DFT results

reaction Rh(C2H4)2(acac)* → Rh(C2H4)(acac)* + C2H4* on Rh(211), acac: acetylacetonate by harmonic transition-state theory on r2SCAN+rVV10//rev-vdW-DF2 (remark: the same calculation in rev-vdW-DF2 missed its lab check on barriers; DFT didn't follow the whole path; the slab's lower magnetic state isn't used) -> 200 °C forward rate constant, log10(k/s⁻¹) 10.2, 300 °C forward rate constant, log10(k/s⁻¹) 10.8, 400 °C forward rate constant, log10(k/s⁻¹) 11.3, base-10 logarithm of the per-site reverse rate constant in s⁻¹ at 300 °C and unit coverages -4.5, log10 of the fraction of gas-phase collisions with the surface that lead to reaction at 300 °C 0.0
the reaction CHCHCCHO* → CHCHCCO* + H* on Ir(111) by harmonic transition-state theory on optB88-vdW//rev-vdW-DF2 (remark: the same calculation in rev-vdW-DF2 missed its lab check on barriers) -> 200 °C forward rate constant, log10(k/s⁻¹) 7.7, 300 °C forward rate constant, log10(k/s⁻¹) 8.8, 400 °C forward rate constant, log10(k/s⁻¹) 9.6, base-10 logarithm of the per-site reverse rate constant in s⁻¹ at 300 °C and unit coverages 6.5
reaction cyclo[C(CH2CH3)CH2CH2CHCH]* → EtCpH* + H* on Ni/Si-terminated NiSi(010) (axes b < a < c), EtCpH: 1-ethylcyclopentadiene by harmonic transition-state theory on r2SCAN+rVV10//rev-vdW-DF2 (remark: the same calculation in rev-vdW-DF2 missed its lab check on barriers) -> 200 °C forward rate constant, log10(k/s⁻¹) 9.5, 300 °C forward rate constant, log10(k/s⁻¹) 10.1, 400 °C forward rate constant, log10(k/s⁻¹) 10.5, base-10 logarithm of the per-site reverse rate constant in s⁻¹ at 300 °C and unit coverages 3.6
reaction Ru(chd)* → Ru* + chd* on Ru(10-15), chd: 1,3-cyclohexadiene by harmonic transition-state theory on r2SCAN+rVV10//rev-vdW-DF2 (remark: the same calculation in rev-vdW-DF2 missed its lab check on barriers) -> 200 °C forward rate constant, log10(k/s⁻¹) 6.2, 300 °C forward rate constant, log10(k/s⁻¹) 7.4, 400 °C forward rate constant, log10(k/s⁻¹) 8.3, base-10 logarithm of the per-site reverse rate constant in s⁻¹ at 300 °C and unit coverages 7.8
the reaction Mo(N(CH3)2)* + H* → Mo* + HN(CH3)2* on Mo(321) by harmonic transition-state theory on optB88-vdW//rev-vdW-DF2 (remark: the same calculation in rev-vdW-DF2 missed its lab check on barriers; the saddle is only one stage's, and another may be higher; the barrier may be too low, as DFT didn't follow the whole path; DFT didn't follow the whole path) -> log10 k_fwd (s⁻¹ per site, unit coverages) at 200 °C -4.2, log10 k_fwd (s⁻¹ per site, unit coverages) at 300 °C -1.2, log10 k_fwd (s⁻¹ per site, unit coverages) at 400 °C 1.0, base-10 logarithm of the per-site reverse rate constant in s⁻¹ at 300 °C and unit coverages 7.0
reaction Ni(iPr-amd)2* → Ni(CH3CH(CH3)NC(CH3)NC(CH3)CH3)(iPr-amd)* + H* on Al/Ni-terminated NiAl(110), iPr-amd: N,N'-diisopropylacetamidinate by harmonic transition-state theory on RPBE//rev-vdW-DF2 (remark: the reactant is unbound in this method, so this means little) -> 200 °C forward rate constant, log10(k/s⁻¹) 2.5, 300 °C forward rate constant, log10(k/s⁻¹) 4.5, 400 °C forward rate constant, log10(k/s⁻¹) 5.9
surface reaction CH3CH(CH3)NCHCNC(CH2)CH3(ads) + O(ads) → CH3CH(CH3)NCHCNC(CH2)CH2(ads) + OH(ads) on Ni(111) by harmonic transition-state theory on rev-vdW-DF2 (remark: this method missed its lab check on barriers; the barrier may be too low, as DFT didn't follow the whole path) -> log10 k_fwd (s⁻¹ per site, unit coverages) at 200 °C 0.9, log10 k_fwd (s⁻¹ per site, unit coverages) at 300 °C 2.9, log10 k_fwd (s⁻¹ per site, unit coverages) at 400 °C 4.4, base-10 logarithm of the per-site reverse rate constant in s⁻¹ at 300 °C and unit coverages 3.8
H loss from adsorbed MoO(OH)Br2 to give MoO2Br2* and H* on β-Mo2N(001) with Mo/N termination by harmonic transition-state theory on optB88-vdW//rev-vdW-DF2 (remark: the same calculation in rev-vdW-DF2 missed its lab check on barriers) -> 200 °C forward rate constant, log10(k/s⁻¹) 3.8, 300 °C forward rate constant, log10(k/s⁻¹) 5.4, 400 °C forward rate constant, log10(k/s⁻¹) 6.5, base-10 logarithm of the per-site reverse rate constant in s⁻¹ at 300 °C and unit coverages -2.4
dissociation of adsorbed Ti(CH3CH(CH3)O) into adsorbed Ti and adsorbed CH3CH(CH3)O on N/Ti-terminated TiN(100) by harmonic transition-state theory on RPBE//rev-vdW-DF2 -> 200 °C forward rate constant, log10(k/s⁻¹) -3.2, 300 °C forward rate constant, log10(k/s⁻¹) -0.4, 400 °C forward rate constant, log10(k/s⁻¹) 1.5, base-10 logarithm of the per-site reverse rate constant in s⁻¹ at 300 °C and unit coverages 9.7
SiClF3(a) → SiF3(a) + Cl(a) on the Si-terminated (10-12) face of TaSi2 by harmonic transition-state theory on RPBE//rev-vdW-DF2 (remark: the reactant is unbound in this method, so this means little) -> 200 °C forward rate constant, log10(k/s⁻¹) 4.2, 300 °C forward rate constant, log10(k/s⁻¹) 5.6, 400 °C forward rate constant, log10(k/s⁻¹) 6.5
decomposition of surface-bound SiHOC(CH3)(CHC(CH3)(O)) to adsorbed acetylacetonate and adsorbed SiH on cobalt (0001), acac: acetylacetonate by harmonic transition-state theory on optB88-vdW//rev-vdW-DF2 (remark: the same calculation in rev-vdW-DF2 missed its lab check on barriers) -> 200 °C forward rate constant, log10(k/s⁻¹) 5.6, 300 °C forward rate constant, log10(k/s⁻¹) 6.8, 400 °C forward rate constant, log10(k/s⁻¹) 7.7, base-10 logarithm of the per-site reverse rate constant in s⁻¹ at 300 °C and unit coverages 8.5
Al(C2H5)2 + RuCl4 → Al(C2H5)2Cl + RuCl3 reaction with all species adsorbed on Al-terminated RuAl(100) by harmonic transition-state theory on RPBE//rev-vdW-DF2 -> log10 k_fwd (s⁻¹ per site, unit coverages) at 200 °C 8.0, log10 k_fwd (s⁻¹ per site, unit coverages) at 300 °C 8.8, log10 k_fwd (s⁻¹ per site, unit coverages) at 400 °C 9.3
the reaction SiCl2F2* → SiClF2* + Cl* on Si-terminated C54-TiSi2(111) by harmonic transition-state theory on r2SCAN+rVV10//rev-vdW-DF2 (remark: the same calculation in rev-vdW-DF2 missed its lab check on barriers) -> 200 °C forward rate constant, log10(k/s⁻¹) 4.7, 300 °C forward rate constant, log10(k/s⁻¹) 6.0, 400 °C forward rate constant, log10(k/s⁻¹) 6.9, base-10 logarithm of the per-site reverse rate constant in s⁻¹ at 300 °C and unit coverages 2.0, log10 of the fraction of gas-phase collisions with the surface that lead to reaction at 300 °C -7.6
the reaction CH3CH* → CH3* + CH* on Ru/Si-terminated CsCl-type RuSi(110) by harmonic transition-state theory on RPBE//rev-vdW-DF2 -> 200 °C forward rate constant, log10(k/s⁻¹) 0.2, 300 °C forward rate constant, log10(k/s⁻¹) 2.4, 400 °C forward rate constant, log10(k/s⁻¹) 4.0, base-10 logarithm of the per-site reverse rate constant in s⁻¹ at 300 °C and unit coverages 4.5
CH3I(ads) → CH3(ads) + I(ads) on Si-terminated RhSi(011) (MnP type, axes b < a < c) by harmonic transition-state theory on rev-vdW-DF2 (remark: this method missed its lab check on barriers) -> 200 °C forward rate constant, log10(k/s⁻¹) 6.4, 300 °C forward rate constant, log10(k/s⁻¹) 7.4, 400 °C forward rate constant, log10(k/s⁻¹) 8.1, base-10 logarithm of the per-site reverse rate constant in s⁻¹ at 300 °C and unit coverages -6.2, log10 of the fraction of gas-phase collisions with the surface that lead to reaction at 300 °C -2.0
reaction Co(Me-amd)* → Co* + Me-amd* on Co/Si-terminated CoSi(100), Me-amd: N,N'-dimethylacetamidinate by harmonic transition-state theory on r2SCAN+rVV10//rev-vdW-DF2 (remark: the same calculation in rev-vdW-DF2 missed its lab check on barriers; the energy of spin polarization is rev-vdW-DF2's; the slab's lower magnetic state isn't used) -> 200 °C forward rate constant, log10(k/s⁻¹) 5.2, 300 °C forward rate constant, log10(k/s⁻¹) 6.5, 400 °C forward rate constant, log10(k/s⁻¹) 7.5, base-10 logarithm of the per-site reverse rate constant in s⁻¹ at 300 °C and unit coverages 9.9
elementary step WOI* + * → WI* + O* on tetragonal WSi2(112) with Si termination by harmonic transition-state theory on rev-vdW-DF2 (remark: this method missed its lab check on barriers; the saddle has no imaginary mode on a rigid slab; the barrier may be too low, as DFT didn't follow the whole path) -> 200 °C forward rate constant, log10(k/s⁻¹) 0.4, 300 °C forward rate constant, log10(k/s⁻¹) 2.5, 400 °C forward rate constant, log10(k/s⁻¹) 4.0
reaction Si2* → 2 Si* on Al-terminated Al3Ti(110) by harmonic transition-state theory on optB88-vdW//rev-vdW-DF2 (remark: the same calculation in rev-vdW-DF2 missed its lab check on barriers) -> 200 °C forward rate constant, log10(k/s⁻¹) 10.2, 300 °C forward rate constant, log10(k/s⁻¹) 10.7, 400 °C forward rate constant, log10(k/s⁻¹) 11.0, base-10 logarithm of the per-site reverse rate constant in s⁻¹ at 300 °C and unit coverages 8.9
reaction of adsorbed Al(CH3)2 with adsorbed WOF4 to form adsorbed Al(CH3)2F and WOF3 on W(110) by harmonic transition-state theory on optB88-vdW//rev-vdW-DF2 (remark: the same calculation in rev-vdW-DF2 missed its lab check on barriers; only an estimate, as no saddle converged) -> log10 k_fwd (s⁻¹ per site, unit coverages) at 200 °C 13.0, log10 k_fwd (s⁻¹ per site, unit coverages) at 300 °C 13.1, log10 k_fwd (s⁻¹ per site, unit coverages) at 400 °C 13.1
surface reaction AlH3Cl_ads + Cu_ads → AlH2Cl_ads + CuH_ads on Al-terminated θ-CuAl2(001) by harmonic transition-state theory on RPBE//rev-vdW-DF2 (remark: the surface itself rearranges; the saddle has no imaginary mode on a rigid slab) -> log10 k_fwd (s⁻¹ per site, unit coverages) at 200 °C 12.1, log10 k_fwd (s⁻¹ per site, unit coverages) at 300 °C 12.3, log10 k_fwd (s⁻¹ per site, unit coverages) at 400 °C 12.4
CH3CCH2* dissociation to CH2CCH2* + H* on the RhAl(110) surface exposing both Al and Rh by harmonic transition-state theory on r2SCAN+rVV10//rev-vdW-DF2 (remark: the same calculation in rev-vdW-DF2 missed its lab check on barriers) -> 200 °C forward rate constant, log10(k/s⁻¹) 9.5, 300 °C forward rate constant, log10(k/s⁻¹) 10.1, 400 °C forward rate constant, log10(k/s⁻¹) 10.5, base-10 logarithm of the per-site reverse rate constant in s⁻¹ at 300 °C and unit coverages 8.1
AlCl2(a) → AlCl(a) + Cl(a) on the Al-terminated (110) face of Al3Ta by harmonic transition-state theory on r2SCAN+rVV10//rev-vdW-DF2 (remark: the same calculation in rev-vdW-DF2 missed its lab check on barriers) -> 200 °C forward rate constant, log10(k/s⁻¹) 6.5, 300 °C forward rate constant, log10(k/s⁻¹) 7.7, 400 °C forward rate constant, log10(k/s⁻¹) 8.4, base-10 logarithm of the per-site reverse rate constant in s⁻¹ at 300 °C and unit coverages 13.0
acac ligand loss from Al(C2H5)(acac)* to give Al(C2H5)* and acac* on Al3Sc(111) with Al/Sc termination, acac: acetylacetonate by harmonic transition-state theory on optB88-vdW//rev-vdW-DF2 (remark: the same calculation in rev-vdW-DF2 missed its lab check on barriers; the saddle has no imaginary mode on a rigid slab) -> 200 °C forward rate constant, log10(k/s⁻¹) 7.9, 300 °C forward rate constant, log10(k/s⁻¹) 8.8, 400 °C forward rate constant, log10(k/s⁻¹) 9.5, base-10 logarithm of the per-site reverse rate constant in s⁻¹ at 300 °C and unit coverages 8.8
formation of CCCC* and C2* from open-chain C6* on IrAl(110) terminated with both Al and Ir atoms, chain-C6: a chain of bare carbon atoms by harmonic transition-state theory on rev-vdW-DF2 (remark: this method missed its lab check on barriers) -> 200 °C forward rate constant, log10(k/s⁻¹) -0.6, 300 °C forward rate constant, log10(k/s⁻¹) 1.7, 400 °C forward rate constant, log10(k/s⁻¹) 3.3, base-10 logarithm of the per-site reverse rate constant in s⁻¹ at 300 °C and unit coverages 0.2